First-principles data

Formula & Case & Functional & Remark & Smallest-magnitude principal value of the ⁵⁹Co hyperfine tensor [MHz] & Intermediate-magnitude principal value of the ⁵⁹Co hyperfine tensor [MHz] & ⁵⁹Co principal hyperfine coupling constant of largest magnitude [MHz] & Core spin-polarization correction to the ⁵⁹Co isotropic hyperfine parameter a_iso [MHz] \\
\hline
c-elemental silicon & interstitial Co next to a B substitutional, charge 0, spin 1, about C3v symmetry, nucleus: Co with 1 B at 2.17 Å and 9 Si at 2.44 to 2.79 Å, part of the defect and with the most spin & HSE06 & transition-metal guests' couplings missed their lab check; the orbital term is left out, and may be large & -117 & -134 & -134 & -227 \\